First-principles data

According to r2SCAN+rVV10, hexamethyldisilazane adsorbed on bare Ru(0001) (1.01 nm² cell) has a shortest distance from the molecule's H to the surface's Ru of 2.01 Å and a net Bader charge of the adsorbed molecule of 0.00 e.